{"formula": "Cu(001) deposited on CdF₂(110)", "xc": "r2SCAN+rVV10", "interfacial distance [Å]": 2.07}
{"formula": "TiN(001) on ZnAl2O4(001) (spinel structure)", "xc": "r2SCAN+rVV10", "interfacial distance [Å]": 2.08}
{"formula": "Cu(001) deposited on SrMoO₄(112)", "xc": "r2SCAN+rVV10", "interfacial distance [Å]": 1.38}
{"formula": "Ir(001) deposited on diamond-structured C(111)", "xc": "r2SCAN+rVV10", "interfacial distance [Å]": 1.90}
{"formula": "Pt₃Sn(111) deposited on La₂O₃(0001)", "xc": "r2SCAN+rVV10", "interfacial distance [Å]": 2.17}
{"formula": "Rh(111) deposited on Ti-terminated Ti₃SiC₂(0001)", "xc": "r2SCAN+rVV10", "interfacial distance [Å]": 2.17}
{"formula": "W(110) deposited on polar orthorhombic hafnia-structured HfO₂(210)", "xc": "r2SCAN+rVV10", "interfacial distance [Å]": 1.43}
{"formula": "Pd(111) deposited on LaGaO₃(100)", "xc": "r2SCAN+rVV10", "interfacial distance [Å]": 1.85}
{"formula": "Cr(110) on PtSi(011) (MnP structure)", "xc": "r2SCAN+rVV10", "interfacial distance [Å]": 1.90}
{"formula": "CuPd(110) deposited on La₂SiO₅(−101)", "xc": "r2SCAN+rVV10", "interfacial distance [Å]": 1.91}
{"formula": "Ag(111) deposited on ScN(001)", "xc": "r2SCAN+rVV10", "interfacial distance [Å]": 2.77}
{"formula": "Ga(010) on YOF(0001) (rhombohedral oxyfluoride structure)", "xc": "r2SCAN+rVV10", "interfacial distance [Å]": 2.11}
{"formula": "CoAl(110) on Pb-ended PbTiO3(100) (tetragonal perovskite structure)", "xc": "r2SCAN+rVV10", "remark": "the interface didn't stay intact", "interfacial distance [Å]": 1.62}
{"formula": "Pb(111) deposited on TiC(110)", "xc": "r2SCAN+rVV10", "interfacial distance [Å]": 2.05}
{"formula": "Au(001) on CaZrO3(001) (orthorhombic perovskite structure)", "xc": "r2SCAN+rVV10", "interfacial distance [Å]": 2.23}
{"formula": "Sb(0001) on LaPO4(010) (monazite structure)", "xc": "r2SCAN+rVV10", "interfacial distance [Å]": 2.58}
{"formula": "Tl(0001) deposited on Mg₂SiO₄(100)", "xc": "r2SCAN+rVV10", "interfacial distance [Å]": 2.40}
{"formula": "Cu(111) deposited on LiGaO₂(100)", "xc": "r2SCAN+rVV10", "interfacial distance [Å]": 2.04}
{"formula": "Re(0001) deposited on tetragonal zirconia-structured ZrO₂(001)", "xc": "r2SCAN+rVV10", "interfacial distance [Å]": 1.74}
{"formula": "Ag(111) deposited on Ta₂O₅(110)", "xc": "r2SCAN+rVV10", "interfacial distance [Å]": 2.27}
{"formula": "Ni(111) deposited on baddeleyite-structured HfO₂(−111)", "xc": "r2SCAN+rVV10", "interfacial distance [Å]": 1.50}
{"formula": "Bi(0001) deposited on Y₂SiO₅(001)", "xc": "r2SCAN+rVV10", "interfacial distance [Å]": 2.42}
{"formula": "TiN(001) deposited on LaGaO₃(120)", "xc": "r2SCAN+rVV10", "interfacial distance [Å]": 1.87}
{"formula": "Sc(0001) deposited on W-terminated WC(0001)", "xc": "r2SCAN+rVV10", "interfacial distance [Å]": 2.49}
{"formula": "CuAu(101) on Si3N4(0001) (β-silicon nitride structure)", "xc": "r2SCAN+rVV10", "interfacial distance [Å]": 1.62}
{"formula": "Ru(0001) deposited on Bi₂O₃(010)", "xc": "r2SCAN+rVV10", "interfacial distance [Å]": 1.45}
{"formula": "Au(111) deposited on rutile-structured GeO₂(100)", "xc": "r2SCAN+rVV10", "interfacial distance [Å]": 2.64}
{"formula": "CuAu(101) deposited on tetragonal zirconia-structured HfO₂(001)", "xc": "r2SCAN+rVV10", "interfacial distance [Å]": 2.12}
{"formula": "Cu(111) deposited on Sr-terminated SrHfO₃(010)", "xc": "r2SCAN+rVV10", "interfacial distance [Å]": 2.55}
{"formula": "Ti(0001) deposited on AlN(11−20)", "xc": "r2SCAN+rVV10", "interfacial distance [Å]": 1.84}
{"formula": "Au(111) deposited on La-terminated La₂SiO₅(010)", "xc": "r2SCAN+rVV10", "interfacial distance [Å]": 2.37}
{"formula": "Ni(111) deposited on ZnTiO₃(0001)", "xc": "r2SCAN+rVV10", "interfacial distance [Å]": 2.00}